DFT results

ωB97M-V/C-PCM//B3LYP-D4 with no outer waters run on formation of [MoF₅(H₂O)] and H₂O from [MoOF₃(HF)(H₂O)] and HF in aqueous solution (remark: not checked against measurements, and ωB97M-V/SMD's mean absolute error on binding constants is 8.1 log units) finished: log10 equilibrium constant (25 °C) = -6.3
PBE0-D3(BJ)/SMD//B3LYP-D4 with 12 explicit outer waters run on reaction [Ti(H₃SiO₄)(OH)₃(H₂O)₂] + H₄SiO₄ ⇌ [TiO(H₃SiO₄)₂(H₂O)₂] + 2 H₂O in aqueous solution, ligand, in any protonation state: silicate (remark: not checked against measurements, and ωB97M-V/SMD's mean absolute error on binding constants is 1.8 log units) finished: log10 equilibrium constant (25 °C) = 6.8
ωB97M-V/C-PCM//B3LYP-D4 with no outer waters run on reaction [SbF₄(OH)₂]⁻ + HF ⇌ [SbF₅(OH)]⁻ + H₂O in aqueous solution (remark: not checked against measurements, and ωB97M-V/SMD's mean absolute error on binding constants is 8.1 log units) finished: log10 equilibrium constant (25 °C) = 4.7
PBE0-D3(BJ)/SMD//B3LYP-D4 with no outer waters run on aqueous equilibrium [SiO(OH)3]⁻ + C6H6O3 ⇌ [Si(C6H5O3)(OH)4]⁻, ligand, in any protonation state: maltolate (remark: not checked against measurements, and ωB97M-V/SMD's mean absolute error on binding constants is 8.1 log units) finished: log10 equilibrium constant (25 °C) = -2.4
PBE0-D3(BJ)/SMD//B3LYP-D4 with 12 explicit outer waters run on [SiO₂(OH)₂]²⁻(aq) + HF(aq) ⇌ [SiO₂F(OH)]²⁻(aq) + H₂O (remark: not checked against measurements, and ωB97M-V/SMD's mean absolute error on binding constants is 1.8 log units) finished: log10 equilibrium constant (25 °C) = 4.6
ωB97M-V/SMD//B3LYP-D4 with 12 explicit outer waters plus a DLPNO-CCSD(T) correction found without them run on the aqueous equilibrium [Ti(OH)4(H2O)2] + HCO3⁻ + H⁺ ⇌ [Ti(HCO3)(OH)3(H2O)2] + H2O, ligand, in any protonation state: carbonate (remark: not checked against measurements, and ωB97M-V/SMD's mean absolute error on binding constants is 1.8 log units) finished: log10 equilibrium constant (25 °C) = 13.4
ωB97M-V/C-PCM//B3LYP-D4 with no outer waters run on the aqueous equilibrium [WO3(OH)]⁻ + C2H2O4 ⇌ [WO2(C2O4)(OH)(H2O)]⁻, ligand, in any protonation state: oxalate (remark: not checked against measurements, and ωB97M-V/SMD's mean absolute error on binding constants is 8.1 log units) finished: log10 equilibrium constant (25 °C) = 13.2
r²SCAN-D4/SMD//B3LYP-D4 with no outer waters and a literature proton hydration energy run on aqueous equilibrium [HfCl(OH)(H2O)6]²⁺ + Cl⁻ + H⁺ ⇌ [HfCl2(H2O)5]²⁺ + 2 H2O (remark: not checked against measurements, and ωB97M-V/SMD's mean absolute error on binding constants is 8.1 log units) finished: log10 equilibrium constant (25 °C) = 1.7
LC-ωPBE-D3(BJ)/SMD//B3LYP-D4 with no outer waters run on the aqueous equilibrium [SiF2(OH)3]⁻ + HF ⇌ [SiF3(OH)2]⁻ + H2O (remark: not checked against measurements, and ωB97M-V/SMD's mean absolute error on binding constants is 8.1 log units) finished: log10 equilibrium constant (25 °C) = 7.8
LC-ωPBE-D3(BJ)/SMD//B3LYP-D4 with no outer waters run on reaction [Ti(OH)₄(H₂O)₂] + C₆H₈O₇ ⇌ [Ti(C₆H₅O₇)(OH)(H₂O)₂] + 3 H₂O in aqueous solution, ligand, in any protonation state: citrate (remark: not checked against measurements, and ωB97M-V/SMD's mean absolute error on binding constants is 8.1 log units) finished: log10 equilibrium constant (25 °C) = 15.0
PBE0-D3(BJ)/SMD//B3LYP-D4 with 12 explicit outer waters run on the aqueous equilibrium [B(OH)3] + H3PO4 ⇌ [B(H2PO4)(OH)2(H2O)], ligand, in any protonation state: phosphate (remark: not checked against measurements, and ωB97M-V/SMD's mean absolute error on binding constants is 1.8 log units) finished: log10 equilibrium constant (25 °C) = -3.3
r²SCAN-D4/SMD//B3LYP-D4 with 12 explicit outer waters run on substitution equilibrium [Hf(OH)₆]²⁻ + C₂H₂O₄ ⇄ [Hf(C₂O₄)(OH)₄]²⁻ + 2 H₂O in aqueous medium, ligand, in any protonation state: oxalate (remark: not checked against measurements, and ωB97M-V/SMD's mean absolute error on binding constants is 1.8 log units; a structure keeps a stray imaginary mode) finished: log10 equilibrium constant (25 °C) = 14.1
PBE0-D3(BJ)/SMD//B3LYP-D4 with 12 explicit outer waters run on aqueous speciation reaction [ZrCl₂(OH)₂(H₂O)₂] + Cl⁻ + H⁺ = [ZrCl₃(OH)(H₂O)₂] + H₂O (remark: not checked against measurements, and ωB97M-V/SMD's mean absolute error on binding constants is 1.8 log units) finished: log10 equilibrium constant (25 °C) = -0.4
ωB97M-V/SMD//B3LYP-D4 with 12 explicit outer waters run on reaction [NbOF₃(OH)(H₂O)]⁻ + HF ⇌ [NbOF₄(H₂O)]⁻ + H₂O in aqueous solution (remark: not checked against measurements, and ωB97M-V/SMD's mean absolute error on binding constants is 1.8 log units) finished: log10 equilibrium constant (25 °C) = 6.6, standard Gibbs energy of reaction (Δ_rG°) at 25 °C = -37.4 kJ/mol
PBE0-D3(BJ)/SMD//B3LYP-D4 with 12 explicit outer waters run on formation of [RuF₃(OH)(H₂O)₂] and H₂O from [RuF₂(OH)₂(H₂O)₂] and HF in aqueous solution (remark: not checked against measurements, and ωB97M-V/SMD's mean absolute error on binding constants is 1.8 log units) finished: log10 equilibrium constant (25 °C) = -1.1
ωB97M-V/C-PCM//B3LYP-D4 with no outer waters run on reaction [Ti(OH)₄(H₂O)₂] + C₄H₇NO₄ ⇌ [Ti(C₄H₅NO₄)(OH)₂(H₂O)] + 3 H₂O in aqueous solution, ligand, in any protonation state: iminodiacetate (remark: not checked against measurements, and ωB97M-V/SMD's mean absolute error on binding constants is 8.1 log units) finished: log10 equilibrium constant (25 °C) = 16.8
ωB97M-V/SMD//B3LYP-D4 with 12 explicit outer waters plus a DLPNO-CCSD(T) correction found without them run on formation of [TaF₄(OH)(H₂O)] and H₂O from [TaF₃(OH)₂(H₂O)] and HF in aqueous solution (remark: not checked against measurements, and ωB97M-V/SMD's mean absolute error on binding constants is 1.8 log units) finished: log10 equilibrium constant (25 °C) = 4.7
ωB97M-V/SMD//B3LYP-D4 with no outer waters run on complex formation equilibrium NH₃ + [TiO(H₂O)₅]²⁺ ⇌ [TiO(NH₃)(H₂O)₄]²⁺ + H₂O in aqueous medium (remark: not checked against measurements, and ωB97M-V/SMD's mean absolute error on binding constants is 8.1 log units) finished: log10 equilibrium constant (25 °C) = 5.3, standard Gibbs energy of reaction (Δ_rG°) at 25 °C = -30.4 kJ/mol
LC-ωPBE-D3(BJ)/SMD//B3LYP-D4 with no outer waters run on aqueous equilibrium [TeO(OH)5]⁻ + C2H2O4 ⇌ [TeO(C2O4)(OH)3]⁻ + 2 H2O, ligand, in any protonation state: oxalate (remark: not checked against measurements, and ωB97M-V/SMD's mean absolute error on binding constants is 8.1 log units) finished: log10 equilibrium constant (25 °C) = 6.4
LC-ωPBE-D3(BJ)/SMD//B3LYP-D4 with no outer waters run on formation of [NbO(H₂PO₄)(OH)₂(H₂O)₂] and H₂O from [NbO(OH)₃(H₂O)₂] and H₃PO₄ in aqueous solution, ligand, in any protonation state: phosphate (remark: not checked against measurements, and ωB97M-V/SMD's mean absolute error on binding constants is 8.1 log units) finished: log10 equilibrium constant (25 °C) = 7.3
PBE0-D3(BJ)/SMD//B3LYP-D4 with no outer waters run on substitution equilibrium [Sn(OH)₆]²⁻ + C₃H₄O₄ ⇄ [Sn(C₃H₂O₄)(OH)₄]²⁻ + 2 H₂O in aqueous medium, ligand, in any protonation state: malonate (remark: not checked against measurements, and ωB97M-V/SMD's mean absolute error on binding constants is 8.1 log units) finished: log10 equilibrium constant (25 °C) = 17.6
PBE0-D3(BJ)/SMD//B3LYP-D4 with no outer waters run on aqueous equilibrium [CrO2F3]⁻ + HF ⇌ [CrOF4(OH)]⁻ (remark: not checked against measurements, and ωB97M-V/SMD's mean absolute error on binding constants is 8.1 log units) finished: log10 equilibrium constant (25 °C) = -21.3
ωB97M-V/C-PCM//B3LYP-D4 with no outer waters run on formation of [CrO₂(O₂)(H₂O)] and H₂O from [CrO₂(OH)₂] and H₂O₂ in aqueous solution, ligand, in any protonation state: peroxide (remark: not checked against measurements, and ωB97M-V/SMD's mean absolute error on binding constants is 8.1 log units) finished: log10 equilibrium constant (25 °C) = 1.8
LC-ωPBE-D3(BJ)/SMD//B3LYP-D4 with no outer waters run on reaction [TeOF₃(OH)₂]⁻ + HF ⇌ [TeOF₄(OH)]⁻ + H₂O in aqueous solution (remark: not checked against measurements, and ωB97M-V/SMD's mean absolute error on binding constants is 8.1 log units) finished: log10 equilibrium constant (25 °C) = 3.4
PBE0-D3(BJ)/SMD//B3LYP-D4 with 12 explicit outer waters run on reaction [SiO(OH)₃]⁻ + C₂H₂O₄ ⇌ [Si(C₂O₄)(OH)₃]⁻ + H₂O in aqueous solution, ligand, in any protonation state: oxalate (remark: not checked against measurements, and ωB97M-V/SMD's mean absolute error on binding constants is 1.8 log units) finished: log10 equilibrium constant (25 °C) = 2.6
r²SCAN-D4/SMD//B3LYP-D4 with no outer waters run on formation of [Ti(C₃H₃O₄)₂(OH)₂(H₂O)] and H₂O from [TiO(C₃H₂O₄)(H₂O)₃] and C₃H₄O₄ in aqueous solution, ligand, in any protonation state: malonate (remark: not checked against measurements, and ωB97M-V/SMD's mean absolute error on binding constants is 8.1 log units) finished: log10 equilibrium constant (25 °C) = 3.2
PBE0-D3(BJ)/SMD//B3LYP-D4 with no outer waters run on formation of [WO(O₂)(OH)₂(H₂O)₂] and H₂O from [WO₂(OH)₂(H₂O)₂] and H₂O₂ in aqueous solution, ligand, in any protonation state: peroxide (remark: not checked against measurements, and ωB97M-V/SMD's mean absolute error on binding constants is 8.1 log units) finished: log10 equilibrium constant (25 °C) = 2.0
ωB97M-V/C-PCM//B3LYP-D4 with no outer waters run on reaction [Ge(OH)₄] + H₂O₂ ⇌ [Ge(HO₂)(OH)₃(H₂O)] in aqueous solution, ligand, in any protonation state: peroxide (remark: not checked against measurements, and ωB97M-V/SMD's mean absolute error on binding constants is 8.1 log units) finished: log10 equilibrium constant (25 °C) = -5.9
r²SCAN-D4/SMD//B3LYP-D4 with 12 explicit outer waters run on aqueous conversion of Hf(OH)₄(H₂O)₂, H₂PO₂⁻ and H⁺ into Hf(H₂PO₂)(OH)₃(H₂O)₂ plus H₂O, ligand, in any protonation state: hypophosphite (remark: not checked against measurements, and ωB97M-V/SMD's mean absolute error on binding constants is 1.8 log units) finished: log10 equilibrium constant (25 °C) = 5.8
PBE0-D3(BJ)/SMD//B3LYP-D4 with no outer waters run on reaction [Ge(OH)₅]⁻ + C₃H₄O₄ ⇌ [Ge(C₃H₂O₄)(OH)₃(H₂O)]⁻ + H₂O in aqueous solution, ligand, in any protonation state: malonate (remark: not checked against measurements, and ωB97M-V/SMD's mean absolute error on binding constants is 8.1 log units) finished: log10 equilibrium constant (25 °C) = 5.5
ωB97M-V/SMD//B3LYP-D4 with 12 explicit outer waters run on [SnF₄(OH)₂]²⁻(aq) + HF(aq) ⇌ [SnF₅(OH)]²⁻(aq) + H₂O (remark: not checked against measurements, and ωB97M-V/SMD's mean absolute error on binding constants is 1.8 log units) finished: log10 equilibrium constant (25 °C) = 5.4, standard Gibbs energy of reaction (Δ_rG°) at 25 °C = -30.6 kJ/mol
r²SCAN-D4/SMD//B3LYP-D4 with no outer waters and a literature proton hydration energy run on aqueous speciation reaction [MoO₂Cl(OH)(H₂O)₂] + Cl⁻ + H⁺ = [MoO₂Cl₂(H₂O)₂] + H₂O (remark: not checked against measurements, and ωB97M-V/SMD's mean absolute error on binding constants is 8.1 log units) finished: log10 equilibrium constant (25 °C) = 4.4